DFT results

In2Ga2Se3Te (P3m1), neutral antisite indium on the tellurium sublattice (InTe), 32-atom cell by PBE+D3(BJ) → largest atomic spin magnetic moment 0.038 μB